## gas-phase ion-pair formation e⁻ + RhCp(C2Me2)(CO) → RhCp(C2Me2)⁻ + CO⁺ + e⁻, C2Me2: 2-butyne
ωB97M-V//ωB97X-D3(BJ) results
remark: not checked against measurements
thermochemical threshold energy at 0 K: 14.66 eV

## gas-phase dissociative ionization e⁻ + Hf(vinyl)(OMe)3 → Hf(vinyl)(OMe)2⁺ + OCH3 + 2 e⁻
B2GP-PLYP-D3(BJ)//ωB97X-D3(BJ) results
remark: not checked against measurements
thermochemical threshold energy at 0 K: 11.05 eV

## gas-phase ion-pair formation e⁻ + NHEt → CH2=NH⁺ + CH3⁻ + e⁻, parent molecule: ethylaminyl radical
B2GP-PLYP-D3(BJ)//ωB97X-D3(BJ) results
remark: not checked against measurements
thermochemical threshold energy at 0 K: 10.71 eV

## gas-phase dissociative electron attachment e⁻ + GaMe(NCO) → Ga(NCO) + CH3⁻
ωB97M-V//ωB97X-D3(BJ) results
remark: not checked against measurements
thermochemical threshold energy at 0 K: 0.82 eV

## gas-phase dissociative electron attachment e⁻ + Ti(NMe2)(OH) → Ti(NMe2) + OH⁻
ωB97M-V//ωB97X-D3(BJ) results
remark: not checked against measurements; a ground state's spin is unsure
thermochemical threshold energy at 0 K: 3.52 eV

## gas-phase dissociative electron attachment e⁻ + SiMe3(NCO) → SiMe2(NCO) + CH3⁻
r²SCAN-D4//ωB97X-D3(BJ) results
remark: not checked against measurements
thermochemical threshold energy at 0 K: 3.78 eV

## CI2⁺ formation from gas-phase CHI2 (e⁻ + CHI2 → CI2⁺ + H + 2e⁻)
ωB97M-V//ωB97X-D3(BJ) results
remark: not checked against measurements
thermochemical threshold energy at 0 K: 12.11 eV

## gas-phase dissociative ionization e⁻ + GeF4(PMe3) → GeF4⁺ + PMe3 + 2 e⁻
r²SCAN-D4//ωB97X-D3(BJ) results
remark: not checked against measurements
thermochemical threshold energy at 0 K: 15.29 eV

## H⁺ fragment ion production via e⁻ + H2CN → HCN + H⁺ + 2e⁻ in the gas phase, parent molecule: methaniminyl radical
ωB97M-V//ωB97X-D3(BJ) results
remark: not checked against measurements
thermochemical threshold energy at 0 K: 14.60 eV

## gas-phase dissociative ionization e⁻ + SiPhCl3 → SiCl3 + Ph⁺ + 2 e⁻
ωB97M-V//ωB97X-D3(BJ) results
remark: not checked against measurements
thermochemical threshold energy at 0 K: 12.53 eV

## gas-phase ion-pair formation e⁻ + Si(O)Me → SiMe⁺ + O⁻ + e⁻
r²SCAN-D4//ωB97X-D3(BJ) results
remark: not checked against measurements
thermochemical threshold energy at 0 K: 12.00 eV

## gas-phase dissociative ionization e⁻ + WO(OMe)2 → WO(OMe) + OCH3⁺ (rearranged) + 2 e⁻
ωB97M-V//ωB97X-D3(BJ) results
remark: not checked against measurements
thermochemical threshold energy at 0 K: 12.09 eV

## Sn(NH2)⁺ formation from gas-phase SnCl(NH2) (e⁻ + SnCl(NH2) → Sn(NH2)⁺ + Cl + 2e⁻)
CCSD(T)//ωB97X-D3(BJ) results
remark: not checked against measurements
thermochemical threshold energy at 0 K: 10.68 eV

## the gas-phase dissociative ionization e⁻ + SnMe2(vinyl) → SnMe2 + C2H3⁺ + 2 e⁻
B2GP-PLYP-D3(BJ)//ωB97X-D3(BJ) results
remark: not checked against measurements
thermochemical threshold energy at 0 K: 10.57 eV

## gas-phase dissociative electron attachment e⁻ + SiMe3(acac) → SiMe3 + acac⁻, acac: acetylacetonato
PBE0-D3(BJ)//ωB97X-D3(BJ) results
remark: not checked against measurements
thermochemical threshold energy at 0 K: 1.33 eV

## gas-phase electron-impact dissociative ionization Sr(allyl) + e⁻ → allyl⁺ + Sr + 2e⁻
PBE0-D3(BJ)//ωB97X-D3(BJ) results
remark: not checked against measurements
thermochemical threshold energy at 0 K: 9.82 eV

## gas-phase dissociative electron attachment e⁻ + EtCHO → CH2CHO⁻ + CH3, parent molecule: propanal
PBE0-D3(BJ)//ωB97X-D3(BJ) results
remark: not checked against measurements
thermochemical threshold energy at 0 K: 1.72 eV

## the gas-phase dissociative ionization e⁻ + SO → S + O⁺ + 2 e⁻
r²SCAN-D4//ωB97X-D3(BJ) results
remark: not checked against measurements
thermochemical threshold energy at 0 K: 19.33 eV

## the gas-phase dissociative ionization e⁻ + PH2(NEtMe) → PH2 + NEtMe⁺ (rearranged) + 2 e⁻
ωB97M-V//ωB97X-D3(BJ) results
remark: not checked against measurements
thermochemical threshold energy at 0 K: 7.99 eV

## the gas-phase ion-pair formation e⁻ + GaMe(NHMe) → Ga(NHMe)⁺ + CH3⁻ + e⁻
ωB97M-V//ωB97X-D3(BJ) results
remark: not checked against measurements
thermochemical threshold energy at 0 K: 8.85 eV

## electron-induced dipolar dissociation of gaseous Sc(SiH3)Cl2 into Cl⁻ and rearranged Sc(SiH3)Cl⁺
ωB97M-V//ωB97X-D3(BJ) results
remark: not checked against measurements
thermochemical threshold energy at 0 K: 8.21 eV

## gas-phase ion-pair dissociation e⁻ + BF(NH2)2 → B(NH2)2⁺ + F⁻ + e⁻
CCSD(T)//ωB97X-D3(BJ) results
remark: not checked against measurements
thermochemical threshold energy at 0 K: 9.71 eV

## gas-phase dissociative electron attachment e⁻ + VCl3(SMe) → VCl2(SMe)⁻ + Cl
PBE0-D3(BJ)//ωB97X-D3(BJ) results
remark: not checked against measurements
thermochemical threshold energy at 0 K: 0.86 eV

## gas-phase DEA channel NiBr(NH2) + e⁻ → NiBr⁻ + NH2
B2GP-PLYP-D3(BJ)//ωB97X-D3(BJ) results
remark: not checked against measurements; a ground state's spin is unsure; an electronic state is unsure
thermochemical threshold energy at 0 K: 1.87 eV

## gas-phase dissociative electron attachment e⁻ + BMe(NMe2) → B(NMe2) + CH3⁻
r²SCAN-D4//ωB97X-D3(BJ) results
remark: not checked against measurements
thermochemical threshold energy at 0 K: 3.22 eV

## gas-phase ion-pair formation e⁻ + MoMeF3 → MoF3⁻ + CH3⁺ + e⁻
ωB97M-V//ωB97X-D3(BJ) results
remark: not checked against measurements; a ground state's spin is unsure
thermochemical threshold energy at 0 K: 10.80 eV

## gas-phase ion-pair formation e⁻ + HfCp(NH2)2 → HfCp(NH2)⁺ + NH2⁻ + e⁻
r²SCAN-D4//ωB97X-D3(BJ) results
remark: not checked against measurements
thermochemical threshold energy at 0 K: 9.75 eV

## gas-phase ion-pair dissociation e⁻ + CHFI2 → CFI2⁺ + H⁻ + e⁻
B2GP-PLYP-D3(BJ)//ωB97X-D3(BJ) results
remark: not checked against measurements
thermochemical threshold energy at 0 K: 11.02 eV

## the gas-phase dissociative ionization e⁻ + Nb(NtBu)(NEt2)3 → Nb(NEt2)3 + NtBu⁺ (rearranged) + 2 e⁻
r²SCAN-D4//ωB97X-D3(BJ) results
remark: not checked against measurements
thermochemical threshold energy at 0 K: 11.42 eV

## gas-phase dissociative ionization e⁻ + BF3(thf) → BF3⁺ + THF + 2 e⁻, thf: tetrahydrofuran
PBE0-D3(BJ)//ωB97X-D3(BJ) results
remark: not checked against measurements
thermochemical threshold energy at 0 K: 15.73 eV

## gas-phase dissociative ionization e⁻ + Sn(OtBu)3 → Sn(OtBu)2 + OtBu⁺ (rearranged) + 2 e⁻
B2GP-PLYP-D3(BJ)//ωB97X-D3(BJ) results
remark: not checked against measurements
thermochemical threshold energy at 0 K: 7.28 eV

## gas-phase ion-pair formation e⁻ + Ti(NH2)(NMe2)2 → Ti(NH2)(NMe2)⁺ + NMe2⁻ + e⁻
PBE0-D3(BJ)//ωB97X-D3(BJ) results
remark: not checked against measurements
thermochemical threshold energy at 0 K: 9.06 eV